First-principles data

compound; space group; case; method; remark; result
V_O near the Al2O3/InP(001) interface (In-terminated InP); -; 3.5 Å into the amorphous Al2O3 from interface 1, the upper cation-terminated (001) face of InP against Al2O3, at a site bonded to 3 Al; HSE; "one site in one model; a metastable level; this method missed its lab check"; "transition level above valence band of InP (+1/0) 0.78 eV; transition level below conduction band of InP (+1/0) 0.54 eV; transition level above valence band of amorphous Al2O3 (+1/0) 2.34 eV; transition level below conduction band of amorphous Al2O3 (+1/0) 3.10 eV"
SiO2(101) (α-cristobalite, OSiMe3: 2.4 nm⁻², OH: 2.4 nm⁻²); -; "F atom (in a molecule with no bond to the surface; bonded to Cl; accepting an H bond from O; one of 2 alike) of intact adsorbed ClF3, coverage 0.61 × 10¹⁴ cm⁻²"; PBEsol ΔSCF on r2SCAN+rVV10 geometries; "not checked against measurements; one of several forms of this termination; at best metastable, as a reacted form is lower"; core-level F 1s binding-energy shift (relative to F bonded to Cl in gaseous ClF3, F-Cl 1.71 Å) -2.23 eV
θ-Al2O3; -; v_{Al}-H_{i} pair, charge -1, spin 1/2, on the Al site with 4 O at a mean 1.77 Å, about Cs symmetry, nucleus: Al with 6 O at 1.87 to 1.97 Å, part of the defect, 3.56 Å from the atom with the most spin; HSE; the isotropic part lacks core polarization; "isotropic ²⁷Al hyperfine coupling a -0.53 MHz; axial ²⁷Al hyperfine coupling b (A∥ = a + 2b) 0.43 MHz"
a-InZnO (In:Zn = 1:2); -; O atom (bonded to 2 In and 2 Zn at 2.02 to 2.15 Å), melt-quench model no. 5, without defects; r²SCAN; "such values missed their lab check; a learned potential made the glass"; "quadrupole coupling C_Q of ¹⁷O -2.18 MHz; field-gradient asymmetry η 0.59"
one O atom on free-standing monolayer h-BN with a four-atom hole (one N and its three neighbours) whose 6 rim atoms are replaced by O; -; at the transition state for permeation; r2SCAN+rVV10; "the top is that of leaving the landing site, not of the opening itself; changing places with one of the sheet's atoms may be far easier"; "distance from the sheet's mid-plane 1.23 Å; Bader charge of O -0.05 e; magnetic moment in the PAW sphere of O 1.54 μB; shortest distance from the guest O to the sheet's O 2.65 Å; shortest distance from the guest O to the sheet's B 2.95 Å; largest displacement of an atom of the sheet 0.05 Å"
Zr; P63/mmc; dissolved Bi; PBEsol on r2SCAN geometries; the same calculation in r2SCAN missed its lab check on differences between solutes; equilibrium activation energy of diffusion by vacancies, from its most stable site 2.69 eV
the reaction Ni(iPr-amd)2* → Ni(CH3CH(CH3)NC(CH2)NCH(CH3)CH3)(iPr-amd)* + H* on Ni/Si-terminated NiSi(111) precovered with 7.8 Ni per nm²; -; 1.54 nm² cell, iPr-amd: N,N'-diisopropylacetamidinate; rev-vdW-DF2; "this method missed its lab check on clean surfaces' barriers; the surface itself rearranges; close to its periodic image, so may depend on the cell's size; the clean surface was searched harder than the layer; it binds differently on the clean surface"; energy of the transition state less that on the clean surface, both relative to the gas -1.17 eV
an extra Sb atom in amorphous Si3N4; -; charge +1, Fermi level at mid-gap, mean over cells' lowest sites; HSE06 on r2SCAN geometries; "not checked against measurements; a learned potential made the glass; the guest binds to a flaw of the glass in some cells"; solution energy (against a free Sb atom) 0.54 eV